Computed values

Calculations on S substituting for Si at the (101) twin boundary in C54 TiSi2 (2.49 solute atoms per nm², with a the shortest axis and c the longest) with r2SCAN (remark: the solute's site lies off the boundary plane) yield a shortest S-Ti distance of 2.50 Å, a shortest S-Si distance of 2.71 Å, a Bader charge of the S solute of -1.16 e and an expansion normal to the boundary, relative to the clean one of 0.09 Å.